First-principles data

amorphous HfO2 with 6.7 OH per nm², reaction Hf(NMe2)4 → HfC8H24N4(H)* (in which the surface's O-H bond parts, with what it took from the surface in brackets; Hf(NMe2)4 = tetrakis(dimethylamido)hafnium) at a full inhibitor layer of bis(dimethylamino)dimethylsilane (bound by SiMe2(NMe2)2 + H* → SiC4H12N* + C2H7N; 1.7 per nm²), less one molecule per cell,, 1.19 nm² cell by optB88-vdW//r2SCAN+rVV10 (remark: not checked against measurements; one patch of a glass that a learned potential made; other bonds change too) → saddle-point energy relative to the isolated reactants -1.58 eV, increase in TS energy caused by the inhibitor, relative to the uninhibited surface, each at its best site 0.70 eV, adsorbed-product state energy with respect to the isolated reactants -3.30 eV
Cu-doped Σ9 (221)[1-10] symmetric tilt grain boundary of fcc Ir, one impurity atom per 0.89 nm² by r2SCAN (remark: not checked against measurements) → free surface segregation energy E$_{seg}$ (bulk Ir substitutional reference, most stable site on either fracture surface, exothermic negative) -0.81 eV
ferroelectric t-KNbO$_3$(001) (P4mm) between (001)-oriented silver plates with no voltage across them, 17 cation planes thick, ending in KO, fcc Ag strained to fit the film, abrupt single-domain model by RPBE on r2SCAN+rVV10 geometries (remark: not checked against measurements; sensitive to the k-mesh; carriers spilled into the film in r2SCAN+rVV10, so barriers and fields reflect a pinned band edge, not the interface) → E$_⊥$ in the film (normal to the film plane, negative if opposing P) -2.2 MV/cm
bare Cu(100), ordered monolayer of the phosphonic acid C18H39O3P (R-PO(OH)2 → RPO3* + H2, R = octadecyl) by optB88-vdW on rev-vdW-DF2 geometries (remark: not checked against measurements; a small difference, which magnifies errors) → reaction energy per additional molecule as coverage goes from 3.94 to 4.51 nm⁻² (negative if favourable) -1.4 eV, reaction energy per additional molecule as coverage goes from 4.51 to 5.26 nm⁻² (negative if favourable) 1.0 eV